Simulation summary

Within vdW-DF, HfNb (P2_1/m) is found to have a lowest optical-branch frequency at the BZ center (negative for an imaginary mode) of 65.71 1/cm. Within PW91, beta-tin (-1% biaxial strain in the (001) plane) is found to have a lowest optical-branch frequency at the BZ center (negative for an imaginary mode) of 50.75 1/cm. IrNiSi4 (P4/mmm) was studied in DFT (LDA), where its lowest optical-branch frequency at the BZ center (negative for an imaginary mode) equals 130.6 1/cm. Within MACE-MPA-0 (machine-learned potential), Mn2O6TiZr (R3) is found to have a lowest optical-branch frequency at the BZ center (negative for an imaginary mode) of 130.8 1/cm. Within DFT-PBE, a free-standing 2D crystal of Mo2SSe3 (+4% uniaxial strain along a shortest lattice vector) is found to have a lowest optical-branch frequency at the BZ center (negative for an imaginary mode) of 112.2 1/cm. β-GaS (P63/mmc) (-2.25% biaxial strain in the (0001) plane) was studied in PBE+D3, where its lowest optical-branch frequency at the BZ center (negative for an imaginary mode) equals 21.55 1/cm. orthorhombic H2NNa (+4.5% uniaxial strain along [001], other dimensions held) was studied in DFT-PBEsol, where its lowest optical-branch frequency at the BZ center (negative for an imaginary mode) equals -40.25 1/cm, its ⟨ε∞⟩ equals 2.594 and its directionally averaged long-wavelength refractive index equals 1.611. Within DFT-PBEsol, a free-standing 2D crystal of BiScSe2Te is found to have a lowest optical-branch frequency at the BZ center (negative for an imaginary mode) of 49.09 1/cm. molybdenum dinitride (P6_3/mmc) was studied in DFT-PBEsol, where its lowest optical-branch frequency at the BZ center (negative for an imaginary mode) equals 161.8 1/cm. Within DFT (LDA), InSbS3 (R3m) is found to have a lowest optical-branch frequency at the BZ center (negative for an imaginary mode) of 58.90 1/cm. Ga2LaO6Y (R32) was studied in MACE-MPA-0 (machine-learned potential), where its lowest optical-branch frequency at the BZ center (negative for an imaginary mode) equals -111.4 1/cm. Within PET-OMat-S (machine-learned potential), Al8TaTi3 (Imm2) is found to have a lowest optical-branch frequency at the BZ center (negative for an imaginary mode) of 97.22 1/cm. Within SevenNet-0 (machine-learned potential), CdMgS4Zn2 (P3m1) is found to have a lowest optical-branch frequency at the BZ center (negative for an imaginary mode) of 45.78 1/cm. GaIn3Se3Te (P3m1) (at 2 GPa) was studied in PBE+D3(BJ), where its lowest optical-branch frequency at the BZ center (negative for an imaginary mode) equals 24.01 1/cm. Within PET-MAD-S 1.6 (machine-learned potential), Bi2Li2SSe3 (Imm2) is found to have a lowest optical-branch frequency at the BZ center (negative for an imaginary mode) of -89.50 1/cm. Al2MgO6Si (P-6m2) was studied in DFT-PBE, where its lowest optical-branch frequency at the BZ center (negative for an imaginary mode) equals -140.1 1/cm, its ⟨ε∞⟩ equals 3.634 and its directionally averaged long-wavelength refractive index equals 1.906. Within SevenNet-0+D3(BJ) (machine-learned potential), CO6SiTi (P2) is found to have a lowest optical-branch frequency at the BZ center (negative for an imaginary mode) of -114.1 1/cm. Within DFT (LDA), KMgSb (P4/nmm) (-3% biaxial strain in the (001) plane) is found to have a lowest optical-branch frequency at the BZ center (negative for an imaginary mode) of 77.20 1/cm, a ⟨ε∞⟩ of 7.798 and a directionally averaged long-wavelength refractive index of 2.792. AsBiMn2O6 (R3) was studied in CHGNet 0.3.0 (machine-learned potential), where its lowest optical-branch frequency at the BZ center (negative for an imaginary mode) equals -298.7 1/cm. N2NbTi (C2/m) was studied in DFT (LDA), where its lowest optical-branch frequency at the BZ center (negative for an imaginary mode) equals 67.24 1/cm. Within DFT-PBE, N5Nb3Ti2 (R-3m) is found to have a lowest optical-branch frequency at the BZ center (negative for an imaginary mode) of 112.6 1/cm. BaO6PbZr2 (Pmm2) was studied in DFT-PBEsol, where its lowest optical-branch frequency at the BZ center (negative for an imaginary mode) equals 41.91 1/cm. Within PET-OMat-S (machine-learned potential), MoO9Te2 (Cmmm) is found to have a lowest optical-branch frequency at the BZ center (negative for an imaginary mode) of -333.1 1/cm. Within DFT (LDA), titanium disulfide (P6_3/mmc) is found to have a lowest optical-branch frequency at the BZ center (negative for an imaginary mode) of 20.67 1/cm.